Relaxed structures from a DFT study of a neutral Sb atom on Si's site in clean Si(001)-2×1, strained by −3.0% in its plane

They can include metastable forms and reference structures, such as a clean host or a free molecule. Learned potentials proposed many of the starting structures, and made any amorphous part.

A slab (H32SbSi223, net moment 1 μB), relaxed in r2SCAN+rVV10 with the first 64 atoms held:
256
Lattice="14.9135 0 0 0 14.9135 0 0 0 32.5" pbc="T T F"
H 1.111 1.864 6
H 2.618 1.864 6
H 4.839 1.864 6
H 6.346 1.864 6
H 8.568 1.864 6
H 10.074 1.864 6
H 12.296 1.864 6
H 13.803 1.864 6
H 1.111 5.593 6
H 2.618 5.593 6
H 4.839 5.593 6
H 6.346 5.593 6
H 8.568 5.593 6
H 10.074 5.593 6
H 12.296 5.593 6
H 13.803 5.593 6
H 1.111 9.321 6
H 2.618 9.321 6
H 4.839 9.321 6
H 6.346 9.321 6
H 8.568 9.321 6
H 10.074 9.321 6
H 12.296 9.321 6
H 13.803 9.321 6
H 1.111 13.049 6
H 2.618 13.049 6
H 4.839 13.049 6
H 6.346 13.049 6
H 8.568 13.049 6
H 10.074 13.049 6
H 12.296 13.049 6
H 13.803 13.049 6
Si 0 1.864 6.993
Si 3.728 1.864 6.993
Si 7.457 1.864 6.993
Si 11.185 1.864 6.993
Si 0 5.593 6.993
Si 3.728 5.593 6.993
Si 7.457 5.593 6.993
Si 11.185 5.593 6.993
Si 0 9.321 6.993
Si 3.728 9.321 6.993
Si 7.457 9.321 6.993
Si 11.185 9.321 6.993
Si 0 13.049 6.993
Si 3.728 13.049 6.993
Si 7.457 13.049 6.993
Si 11.185 13.049 6.993
Si 0 0 8.38
Si 3.728 0 8.38
Si 7.457 0 8.38
Si 11.185 0 8.38
Si 0 3.728 8.38
Si 3.728 3.728 8.38
Si 7.457 3.728 8.38
Si 11.185 3.728 8.38
Si 0 7.457 8.38
Si 3.728 7.457 8.38
Si 7.457 7.457 8.38
Si 11.185 7.457 8.38
Si 0 11.185 8.38
Si 3.728 11.185 8.38
Si 7.457 11.185 8.38
Si 11.185 11.185 8.38
Si 1.864 0 9.764
Si 5.593 0 9.771
Si 9.321 0 9.764
Si 13.05 0.001 9.771
Si 1.864 3.728 9.764
Si 5.592 3.728 9.771
Si 9.321 3.728 9.764
Si 13.049 3.728 9.772
Si 1.864 7.457 9.764
Si 5.593 7.457 9.772
Si 9.321 7.457 9.765
Si 13.05 7.457 9.772
Si 1.864 11.185 9.764
Si 5.592 11.185 9.771
Si 9.321 11.185 9.765
Si 13.049 11.184 9.771
Si 1.864 1.864 11.149
Si 9.322 1.864 11.15
Si 1.864 5.592 11.15
Si 9.322 5.592 11.15
Si 1.863 9.321 11.149
Si 1.864 13.05 11.15
Si 5.593 1.864 11.163
Si 13.049 1.864 11.164
Si 5.593 5.592 11.163
Si 13.049 5.592 11.163
Si 5.593 9.321 11.163
Si 9.321 9.321 11.15
Si 13.049 9.32 11.164
Si 5.593 13.049 11.163
Si 9.321 13.05 11.15
Si 13.049 13.05 11.16
Si 0.008 1.864 12.546
Si 3.721 1.864 12.544
Si 7.465 1.863 12.545
Si 11.178 1.864 12.546
Si 0.008 5.591 12.546
Si 3.72 5.593 12.545
Si 7.465 5.592 12.545
Si 11.178 5.593 12.546
Si 0.008 9.321 12.546
Si 3.72 9.321 12.544
Si 7.464 9.321 12.545
Si 11.177 9.321 12.547
Si 0.006 13.049 12.544
Si 7.464 13.049 12.546
Si 3.721 13.051 12.545
Si 11.179 13.051 12.543
Si 0.009 -0.001 13.933
Si 3.713 0.002 13.935
Si 7.467 0 13.935
Si 11.171 0 13.935
Si 0.016 3.728 13.937
Si 3.718 3.728 13.933
Si 7.476 3.727 13.935
Si 11.177 3.728 13.936
Si 0.009 7.456 13.935
Si 3.71 7.457 13.934
Si 7.467 7.456 13.934
Si 11.168 7.456 13.936
Si 0.012 11.186 13.934
Si 3.717 11.186 13.933
Si 7.473 11.185 13.936
Si 11.177 11.188 13.933
Si 5.589 0.001 15.3
Si 13.048 0.002 15.3
Si 5.597 3.724 15.295
Si 13.053 3.727 15.302
Si 5.588 7.458 15.296
Si 13.046 7.456 15.3
Si 1.865 11.19 15.345
Si 5.594 11.187 15.297
Si 9.328 11.189 15.347
Si 13.051 11.185 15.302
Si 1.86 14.911 15.347
Si 9.318 14.911 15.348
Si 1.869 3.727 15.351
Si 9.327 3.727 15.352
Si 1.859 7.456 15.35
Si 9.316 7.456 15.351
Si 1.86 1.86 16.748
Si 5.598 1.866 16.681
Si 9.332 1.86 16.747
Si 13.051 1.864 16.685
Si 5.594 5.59 16.67
Si 13.048 5.593 16.68
Si 1.854 9.326 16.742
Si 5.591 9.322 16.676
Si 9.327 9.325 16.743
Si 13.044 9.319 16.681
Si 5.592 13.049 16.68
Si 13.049 13.052 16.679
Si 1.861 5.591 16.751
Si 9.325 5.591 16.752
Si 9.32 13.05 16.752
Si 1.866 13.05 16.75
Si 3.762 1.849 18.097
Si 7.433 1.854 18.099
Si 11.225 1.859 18.112
Si 14.88 1.868 18.112
Si 3.769 5.59 18.097
Si 7.417 5.587 18.098
Si 11.223 5.594 18.109
Si 14.876 5.589 18.106
Si 3.755 9.332 18.091
Si 7.426 9.338 18.091
Si 11.218 9.312 18.111
Si 14.873 9.325 18.103
Si 3.766 13.05 18.107
Si 7.418 13.049 18.106
Si 11.221 13.057 18.103
Si 14.88 13.053 18.101
Si 14.875 0 19.496
Si 3.744 3.719 19.477
Si 7.421 3.721 19.487
Si 11.227 3.729 19.494
Si 14.834 3.732 19.508
Si 3.772 7.463 19.473
Si 7.449 7.466 19.462
Si 11.25 7.45 19.512
Si 14.861 7.457 19.487
Si 3.767 11.185 19.497
Si 7.38 11.188 19.502
Si 11.22 11.189 19.481
Si 14.836 11.191 19.492
Si 3.812 14.909 19.506
Si 7.428 14.91 19.498
Si 11.256 14.911 19.508
Si 1.886 -0.001 20.775
Si 9.338 0.01 20.795
Si 1.843 3.724 20.789
Si 9.321 3.73 20.796
Si 9.329 7.446 20.8
Si 1.866 7.458 20.773
Si 1.842 11.186 20.773
Si 9.306 11.194 20.769
Si 5.574 3.589 20.919
Si 5.62 7.591 20.899
Si 13.077 0.003 20.994
Si 13.021 3.728 21.002
Si 13.072 7.45 20.998
Si 5.566 11.195 21
Si 13.019 11.196 20.975
Si 5.63 14.902 20.998
Si 1.832 5.599 22.146
Si 1.858 9.32 22.139
Si 9.325 9.33 22.13
Si 1.868 13.048 22.146
Si 1.865 1.857 22.153
Si 9.35 1.87 22.16
Si 9.381 5.587 22.172
Si 9.323 13.048 22.151
Si 13.027 1.86 22.424
Si 13.031 5.591 22.434
Si 5.603 9.344 22.445
Si 13.045 9.335 22.392
Si 5.608 13.048 22.431
Si 13.044 13.049 22.414
Si 5.627 1.826 22.457
Sb 5.638 5.599 22.509
Si 3.637 1.752 23.71
Si 11.079 1.811 23.718
Si 0.077 1.968 23.697
Si 7.6 1.987 23.728
Si 0.069 5.469 23.718
Si 11.099 5.666 23.746
Si 3.62 9.204 23.702
Si 11.098 9.233 23.682
Si 0.079 9.444 23.689
Si 7.585 9.403 23.71
Si 0.09 12.929 23.7
Si 7.562 12.912 23.724
Si 3.643 13.177 23.706
Si 11.096 13.182 23.715
Si 3.459 5.742 23.834
Si 7.787 5.384 23.896
Si 2.729 11.198 24.44
Si 8.482 14.896 24.446
Si 2.677 3.69 24.515
Si 0.949 7.464 24.471
Si 8.549 7.46 24.521
Si 10.19 11.203 24.45
Si 0.991 14.908 24.451
Si 10.428 3.729 24.85
Si 3.192 0.003 25.244
Si 10.675 0.026 25.222
Si 0.471 3.704 25.249
Si 10.754 7.487 25.225
Si 0.533 11.182 25.232
Si 3.135 7.529 25.321
Si 7.993 11.159 25.253
Si 8.081 3.62 25.395

A slab (H32SbSi223, net moment 1 μB), relaxed in r2SCAN+rVV10 with the first 64 atoms held:
256
Lattice="14.9135 0 0 0 14.9135 0 0 0 32.5" pbc="T T F"
H 1.111 1.864 6
H 2.618 1.864 6
H 4.839 1.864 6
H 6.346 1.864 6
H 8.568 1.864 6
H 10.074 1.864 6
H 12.296 1.864 6
H 13.803 1.864 6
H 1.111 5.593 6
H 2.618 5.593 6
H 4.839 5.593 6
H 6.346 5.593 6
H 8.568 5.593 6
H 10.074 5.593 6
H 12.296 5.593 6
H 13.803 5.593 6
H 1.111 9.321 6
H 2.618 9.321 6
H 4.839 9.321 6
H 6.346 9.321 6
H 8.568 9.321 6
H 10.074 9.321 6
H 12.296 9.321 6
H 13.803 9.321 6
H 1.111 13.049 6
H 2.618 13.049 6
H 4.839 13.049 6
H 6.346 13.049 6
H 8.568 13.049 6
H 10.074 13.049 6
H 12.296 13.049 6
H 13.803 13.049 6
Si 0 1.864 6.993
Si 3.728 1.864 6.993
Si 7.457 1.864 6.993
Si 11.185 1.864 6.993
Si 0 5.593 6.993
Si 3.728 5.593 6.993
Si 7.457 5.593 6.993
Si 11.185 5.593 6.993
Si 0 9.321 6.993
Si 3.728 9.321 6.993
Si 7.457 9.321 6.993
Si 11.185 9.321 6.993
Si 0 13.049 6.993
Si 3.728 13.049 6.993
Si 7.457 13.049 6.993
Si 11.185 13.049 6.993
Si 0 0 8.38
Si 3.728 0 8.38
Si 7.457 0 8.38
Si 11.185 0 8.38
Si 0 3.728 8.38
Si 3.728 3.728 8.38
Si 7.457 3.728 8.38
Si 11.185 3.728 8.38
Si 0 7.457 8.38
Si 3.728 7.457 8.38
Si 7.457 7.457 8.38
Si 11.185 7.457 8.38
Si 0 11.185 8.38
Si 3.728 11.185 8.38
Si 7.457 11.185 8.38
Si 11.185 11.185 8.38
Si 1.864 0 9.764
Si 5.593 0 9.771
Si 9.321 0 9.764
Si 13.05 0 9.769
Si 1.864 3.728 9.764
Si 5.592 3.728 9.772
Si 9.321 3.728 9.765
Si 13.049 3.728 9.772
Si 1.864 7.457 9.764
Si 5.593 7.457 9.771
Si 9.321 7.457 9.765
Si 13.05 7.456 9.771
Si 1.864 11.186 9.765
Si 5.592 11.186 9.772
Si 9.321 11.186 9.765
Si 13.049 11.186 9.772
Si 1.864 1.864 11.15
Si 1.863 5.592 11.149
Si 9.322 5.592 11.15
Si 1.863 9.321 11.149
Si 9.322 9.321 11.15
Si 5.593 1.863 11.163
Si 9.321 1.863 11.15
Si 13.049 1.862 11.161
Si 5.593 5.592 11.163
Si 13.049 5.593 11.163
Si 5.593 9.321 11.163
Si 13.049 9.32 11.163
Si 1.864 13.051 11.15
Si 5.593 13.051 11.164
Si 9.321 13.051 11.15
Si 13.049 13.053 11.161
Si 0.007 1.861 12.544
Si 3.721 1.862 12.545
Si 7.465 1.862 12.546
Si 11.179 1.86 12.544
Si 0.008 5.591 12.546
Si 3.72 5.591 12.544
Si 7.465 5.59 12.545
Si 11.178 5.592 12.546
Si 0.007 9.321 12.546
Si 3.72 9.322 12.544
Si 7.465 9.322 12.545
Si 11.178 9.321 12.547
Si 0.006 13.054 12.544
Si 3.721 13.053 12.545
Si 7.465 13.052 12.546
Si 11.179 13.055 12.545
Si 0.011 0.001 13.939
Si 3.712 0.002 13.94
Si 7.467 0.001 13.94
Si 11.167 0.001 13.941
Si 0.011 3.724 13.933
Si 3.718 3.726 13.933
Si 7.476 3.726 13.935
Si 11.181 3.724 13.931
Si 0.009 7.455 13.935
Si 3.709 7.456 13.932
Si 7.47 7.455 13.932
Si 11.169 7.456 13.937
Si 0.01 11.189 13.93
Si 3.717 11.187 13.93
Si 7.475 11.187 13.934
Si 11.181 11.19 13.93
Si 5.589 0.002 15.305
Si 13.047 0.003 15.303
Si 1.864 3.717 15.343
Si 5.597 3.721 15.296
Si 9.332 3.717 15.344
Si 13.053 3.726 15.304
Si 5.589 7.454 15.291
Si 13.046 7.455 15.302
Si 1.863 11.196 15.34
Si 5.595 11.192 15.293
Si 9.332 11.196 15.343
Si 13.052 11.188 15.302
Si 1.862 0.002 15.357
Si 9.315 0.002 15.359
Si 1.86 7.455 15.351
Si 9.316 7.455 15.352
Si 5.596 1.866 16.689
Si 13.048 1.864 16.688
Si 1.849 5.58 16.738
Si 5.594 5.589 16.668
Si 9.338 5.58 16.74
Si 13.047 5.591 16.683
Si 1.848 9.333 16.734
Si 5.593 9.322 16.664
Si 9.337 9.331 16.736
Si 13.047 9.32 16.679
Si 5.592 13.049 16.682
Si 13.05 13.053 16.681
Si 1.866 1.865 16.761
Si 9.322 1.865 16.762
Si 1.865 13.049 16.755
Si 9.321 13.05 16.757
Si 3.77 1.861 18.117
Si 7.421 1.866 18.12
Si 11.222 1.863 18.117
Si 14.878 1.868 18.112
Si 7.431 5.547 18.08
Si 3.756 5.551 18.079
Si 11.224 5.591 18.116
Si 14.874 5.585 18.11
Si 11.223 9.315 18.111
Si 14.874 9.326 18.106
Si 3.755 9.359 18.073
Si 7.429 9.362 18.074
Si 3.767 13.054 18.111
Si 7.417 13.05 18.11
Si 11.224 13.058 18.108
Si 14.879 13.052 18.107
Si 3.663 7.457 19.386
Si 7.572 7.457 19.375
Si 11.255 0.001 19.512
Si 14.877 0.002 19.498
Si 3.765 3.722 19.518
Si 7.391 3.723 19.529
Si 11.22 3.728 19.506
Si 14.828 3.728 19.51
Si 11.267 7.454 19.512
Si 14.854 7.456 19.489
Si 3.764 11.191 19.506
Si 7.387 11.191 19.512
Si 11.227 11.188 19.484
Si 14.834 11.188 19.498
Si 3.812 14.912 19.512
Si 7.425 14.91 19.504
Si 1.886 0.002 20.781
Si 9.337 0.01 20.797
Si 1.837 3.723 20.786
Si 9.311 3.726 20.805
Si 9.365 7.444 20.816
Si 1.844 7.455 20.789
Si 1.84 11.19 20.778
Si 9.315 11.194 20.773
Si 5.628 -0.001 21.005
Si 13.078 0.009 20.994
Si 5.568 3.69 21.017
Si 13.017 3.728 21.008
Sb 5.63 7.448 21.024
Si 13.076 7.45 21.004
Si 5.567 11.218 21.004
Si 13.02 11.188 20.988
Si 1.869 9.327 22.147
Si 9.319 9.338 22.142
Si 1.866 13.051 22.15
Si 1.867 1.861 22.16
Si 9.343 1.863 22.172
Si 1.871 5.587 22.154
Si 9.336 5.581 22.185
Si 9.326 13.048 22.152
Si 13.03 1.862 22.432
Si 13.031 5.592 22.438
Si 13.047 9.326 22.411
Si 5.609 13.064 22.448
Si 13.046 13.053 22.408
Si 5.621 1.838 22.455
Si 5.615 5.428 22.592
Si 5.6 9.479 22.574
Si 3.641 1.743 23.719
Si 11.08 1.797 23.724
Si 0.081 1.981 23.706
Si 7.584 1.992 23.739
Si 0.088 5.471 23.709
Si 11.079 5.661 23.733
Si 11.09 9.217 23.697
Si 0.09 9.439 23.704
Si 0.086 12.938 23.698
Si 7.575 12.928 23.729
Si 3.633 13.168 23.717
Si 11.102 13.181 23.708
Si 7.615 5.417 23.802
Si 3.603 5.693 23.752
Si 3.597 9.217 23.753
Si 7.611 9.453 23.764
Si 0.987 0.004 24.457
Si 8.487 0.002 24.457
Si 2.707 3.703 24.49
Si 8.472 7.438 24.492
Si 0.984 7.454 24.462
Si 2.698 11.207 24.484
Si 10.213 11.204 24.46
Si 10.402 3.725 24.813
Si 10.682 0.015 25.229
Si 0.504 3.721 25.25
Si 10.677 7.462 25.215
Si 0.495 11.194 25.243
Si 8.064 3.683 25.326
Si 3.181 7.455 25.278
Si 8.029 11.205 25.294
Si 3.185 14.912 25.251

A slab (H32SbSi223, net moment 1 μB), relaxed in r2SCAN+rVV10 with the first 64 atoms held:
256
Lattice="14.9135 0 0 0 14.9135 0 0 0 32.5" pbc="T T F"
H 1.111 1.864 6
H 2.618 1.864 6
H 4.839 1.864 6
H 6.346 1.864 6
H 8.568 1.864 6
H 10.074 1.864 6
H 12.296 1.864 6
H 13.803 1.864 6
H 1.111 5.593 6
H 2.618 5.593 6
H 4.839 5.593 6
H 6.346 5.593 6
H 8.568 5.593 6
H 10.074 5.593 6
H 12.296 5.593 6
H 13.803 5.593 6
H 1.111 9.321 6
H 2.618 9.321 6
H 4.839 9.321 6
H 6.346 9.321 6
H 8.568 9.321 6
H 10.074 9.321 6
H 12.296 9.321 6
H 13.803 9.321 6
H 1.111 13.049 6
H 2.618 13.049 6
H 4.839 13.049 6
H 6.346 13.049 6
H 8.568 13.049 6
H 10.074 13.049 6
H 12.296 13.049 6
H 13.803 13.049 6
Si 0 1.864 6.993
Si 3.728 1.864 6.993
Si 7.457 1.864 6.993
Si 11.185 1.864 6.993
Si 0 5.593 6.993
Si 3.728 5.593 6.993
Si 7.457 5.593 6.993
Si 11.185 5.593 6.993
Si 0 9.321 6.993
Si 3.728 9.321 6.993
Si 7.457 9.321 6.993
Si 11.185 9.321 6.993
Si 0 13.049 6.993
Si 3.728 13.049 6.993
Si 7.457 13.049 6.993
Si 11.185 13.049 6.993
Si 0 0 8.38
Si 3.728 0 8.38
Si 7.457 0 8.38
Si 11.185 0 8.38
Si 0 3.728 8.38
Si 3.728 3.728 8.38
Si 7.457 3.728 8.38
Si 11.185 3.728 8.38
Si 0 7.457 8.38
Si 3.728 7.457 8.38
Si 7.457 7.457 8.38
Si 11.185 7.457 8.38
Si 0 11.185 8.38
Si 3.728 11.185 8.38
Si 7.457 11.185 8.38
Si 11.185 11.185 8.38
Si 1.864 3.728 9.764
Si 5.592 3.727 9.772
Si 9.321 3.727 9.764
Si 13.05 3.728 9.772
Si 1.864 7.457 9.764
Si 5.593 7.458 9.772
Si 9.321 7.458 9.764
Si 13.05 7.457 9.772
Si 1.863 11.189 9.763
Si 5.593 11.187 9.772
Si 9.32 11.187 9.765
Si 13.05 11.189 9.771
Si 1.863 14.91 9.763
Si 5.593 14.912 9.772
Si 9.321 14.912 9.765
Si 13.051 14.91 9.771
Si 1.859 1.861 11.145
Si 9.322 1.863 11.15
Si 1.862 5.592 11.149
Si 9.324 5.592 11.147
Si 1.858 9.324 11.145
Si 5.592 1.863 11.164
Si 13.055 1.86 11.16
Si 5.59 5.592 11.161
Si 13.052 5.592 11.164
Si 5.592 9.322 11.164
Si 9.322 9.322 11.15
Si 13.055 9.324 11.159
Si 1.864 13.05 11.153
Si 5.592 13.05 11.167
Si 9.321 13.05 11.154
Si 13.049 13.05 11.167
Si 0.009 1.862 12.549
Si 3.714 1.853 12.537
Si 7.465 1.859 12.546
Si 11.184 1.853 12.538
Si 3.718 5.593 12.545
Si 7.465 5.592 12.539
Si 11.179 5.592 12.545
Si 0.008 9.323 12.549
Si 3.713 9.331 12.537
Si 7.465 9.326 12.546
Si 11.184 9.332 12.538
Si 0.009 5.591 12.55
Si 0.008 13.05 12.55
Si 7.465 13.049 12.55
Si 3.72 13.051 12.551
Si 11.177 13.05 12.551
Si 0.011 0 13.941
Si 3.709 0.001 13.943
Si 7.467 0 13.943
Si 11.17 0 13.943
Si 0.018 3.726 13.94
Si 3.7 3.718 13.92
Si 7.476 3.73 13.929
Si 11.194 3.717 13.921
Si 0.011 7.457 13.938
Si 3.693 7.467 13.922
Si 7.467 7.454 13.928
Si 11.186 7.468 13.921
Si 0.016 11.186 13.941
Si 3.715 11.186 13.939
Si 7.474 11.185 13.943
Si 11.178 11.187 13.941
Si 5.588 -0.001 15.306
Si 13.048 0 15.306
Si 5.583 3.692 15.271
Si 9.341 3.691 15.327
Si 13.057 3.724 15.307
Si 5.576 7.492 15.273
Si 9.33 7.492 15.326
Si 13.05 7.459 15.305
Si 5.594 11.188 15.302
Si 13.054 11.188 15.307
Si 1.859 -0.001 15.361
Si 1.867 3.724 15.36
Si 1.857 7.459 15.36
Si 1.867 11.187 15.358
Si 9.327 11.189 15.358
Si 9.316 14.912 15.36
Si 5.437 5.591 16.577
Si 5.585 1.86 16.695
Si 13.051 1.862 16.69
Si 9.48 5.592 16.651
Si 13.068 5.592 16.683
Si 5.582 9.328 16.691
Si 13.052 9.322 16.685
Si 5.589 13.048 16.688
Si 13.05 13.051 16.689
Si 1.861 1.862 16.764
Si 9.33 1.858 16.77
Si 1.847 5.591 16.759
Si 1.86 9.324 16.759
Si 9.33 9.327 16.766
Si 1.863 13.049 16.762
Si 9.323 13.05 16.764
Si 7.419 1.829 18.112
Si 3.76 1.856 18.121
Si 11.229 1.855 18.123
Si 14.876 1.866 18.12
Si 3.728 5.592 18.135
Sb 7.421 5.588 18.134
Si 11.266 5.593 18.138
Si 14.876 5.588 18.126
Si 3.758 9.326 18.117
Si 11.23 9.321 18.117
Si 14.876 9.323 18.116
Si 7.418 9.364 18.104
Si 7.417 13.047 18.112
Si 14.876 13.05 18.117
Si 3.763 13.051 18.116
Si 11.225 13.057 18.117
Si 14.872 0 19.507
Si 3.768 3.717 19.513
Si 11.226 3.718 19.511
Si 14.83 3.724 19.52
Si 3.809 7.467 19.512
Si 11.266 7.466 19.519
Si 14.874 7.46 19.506
Si 3.766 11.189 19.508
Si 7.378 11.204 19.521
Si 11.224 11.189 19.498
Si 14.834 11.186 19.508
Si 3.807 14.908 19.516
Si 7.419 14.893 19.512
Si 11.257 14.911 19.523
Si 7.431 7.626 19.634
Si 7.388 3.562 19.654
Si 1.882 0.003 20.786
Si 9.335 0.012 20.8
Si 1.843 3.726 20.792
Si 9.344 3.718 20.85
Si 1.884 7.457 20.786
Si 9.377 7.463 20.846
Si 1.843 11.186 20.784
Si 9.309 11.189 20.783
Si 13.077 0.007 21.012
Si 13.02 3.725 21.021
Si 5.59 7.469 21.049
Si 13.082 7.451 21.016
Si 5.559 11.187 21.014
Si 13.019 11.185 20.999
Si 5.62 14.911 21.011
Si 5.528 3.71 21.064
Si 9.356 1.846 22.203
Si 1.871 1.861 22.164
Si 1.87 5.594 22.156
Si 9.336 5.595 22.199
Si 1.87 9.323 22.156
Si 9.337 9.349 22.182
Si 1.861 13.051 22.153
Si 9.319 13.051 22.151
Si 13.031 5.591 22.448
Si 13.046 9.325 22.429
Si 5.599 13.05 22.443
Si 13.04 13.047 22.424
Si 5.606 1.835 22.473
Si 13.03 1.861 22.453
Si 5.618 5.596 22.463
Si 5.592 9.337 22.464
Si 3.635 1.729 23.736
Si 0.091 1.987 23.713
Si 7.574 1.99 23.745
Si 0.093 5.472 23.709
Si 3.637 5.706 23.716
Si 11.08 5.657 23.744
Si 3.628 9.205 23.734
Si 11.106 9.21 23.742
Si 0.093 9.44 23.711
Si 7.565 9.437 23.734
Si 0.085 12.933 23.706
Si 7.564 12.933 23.723
Si 3.629 13.164 23.716
Si 11.085 13.167 23.711
Si 11.086 1.78 23.759
Si 7.571 5.454 23.757
Si 0.983 0.001 24.461
Si 8.477 0.001 24.471
Si 2.744 3.721 24.472
Si 8.469 7.448 24.471
Si 0.991 7.455 24.458
Si 2.719 11.187 24.469
Si 10.193 11.187 24.47
Si 10.374 3.721 24.806
Si 0.541 3.731 25.247
Si 10.665 7.445 25.237
Si 0.518 11.189 25.247
Si 8.031 3.718 25.287
Si 3.187 7.448 25.256
Si 7.993 11.189 25.266
Si 3.177 14.898 25.263
Si 10.672 14.903 25.252
